compound	symmetry	case	functional	remark	A$_{iso}$(²⁹Si) [MHz]	²⁹Si anisotropic HFCC A$_{aniso}$ (A∥ = A$_{iso}$ + 2A_aniso) [MHz]
diamond cubic Si	Fd$\bar{3}$m	substitutional gallium adjacent to substitutional gold, charge -1, spin 1/2, about Cs symmetry, nucleus: Si with 3 Si at 2.34 to 2.37 Å and 1 Ga at 2.39 Å, 4.49 Å from the atom with the most spin, mean of 2 alike	HSE	the isotropic part lacks core polarization	-12.3	-2.78
4H-CSi	-	silicon-on-carbon antisite adjacent to carbon-site nitrogen, 4H polytype, charge 0, spin 1/2, on the hexagonal site of C and the quasi-cubic site of C, about Cs symmetry, nucleus: Si with 2 C at 1.87 Å, 1 N at 1.91 Å and 1 Si at 2.17 Å, with the most spin	HSE	this charge is never the stable one; the isotropic part lacks core polarization	-110	-16.1
α-quartz O$_2$Si	P3$_2$21	interstitial sodium adjacent to silicon-site aluminum, charge -1, spin 1/2, about C1 symmetry, nucleus: Si with 4 O at 1.65 to 1.78 Å, with the most spin	HSE	this charge is never the stable one; the isotropic part lacks core polarization	-1055	-42.1
beta-N$_4$Si$_3$	-	silicon-site osmium, charge +1, spin 1/2, about Cs symmetry, nucleus: Si with 4 N at 1.73 Å, 5.36 Å from the atom with the most spin, mean of 2 alike	HSE	the isotropic part lacks core polarization	-2.49	-0.35
hafnon (HfO$_4$Si)	-	interstitial hydrogen adjacent to hafnium-site lanthanum, charge +1, spin 1/2, about C1 symmetry, nucleus: Si with 4 O at 1.61 to 1.66 Å, 2.83 Å from the atom with the most spin	r²SCAN on HSE06 geometries	the defect's images may have set the spin's place; the isotropic part lacks core polarization	13.8	-0.52